Calculated properties

We ran r²SCAN + transition-state theory with a kT/h prefactor on O vacancy near the amorphous HfO2/amorphous InGaZn4O7 interface (0.1 Å into the amorphous InGaZn4O7 from interface 2, total charge +1, reaction: H in the O vacancy → the vacancy + H on a nearby anion) (remark: one path at one site in one model; not checked against measurements) and found that its log10 k_f (k_f in s⁻¹, ZPE-corrected) at 125 °C is -11.7 and its log10 k_f (k_f in s⁻¹, ZPE-corrected) at 400 °C is -1.4.

We ran optB88-vdW//rev-vdW-DF2 on SiCl3CH3(ads) → CH3(ads) + SiCl3(ads) on Si-terminated t-MoSi2(112) (remark: not checked against measurements) and found that its reaction energy with each species adsorbed separately is -1.08 eV.

We ran LC-ωPBE-D3(BJ)/SMD//B3LYP-D4 on the aqueous cleavage of the Ti-N bond of Ti(OH)3-NHTi(OH)3 (a cluster model of the oxidised surface of a nitride of Ti) by acetic acid (3 additional explicit waters, etchant concentration 1 mol/L, via initial coordination of the entering group to the metal) (remark: this method missed its lab check; the change with temperature is unreliable; a lower path may exist; the metal has fewer neighbors than in many solids, so may react far more easily than its film; the metal may hold too few waters; ωB97M-V's barriers on metals are below measured ones; forms with a further bridge, which can be much lower, were left out) and found that its log10 of the Eyring rate constant per bond (s⁻¹) at 80 °C and 1 M etchant is 9.3.

We ran DFT (r2SCAN) on the Σ5 (430)/(100)[001] asymmetric tilt grain boundary in fcc Ir (remark: this method missed its lab check) and found that its grain boundary energy is 1.814 J/m² and its ΔV/A is 0.43 Å.